First-principles data

crystal; space group; case; functional; energy of cleavage [J/m2]
BiTeSe4; P2/m; sheet, 4 layers; LDA; 0.3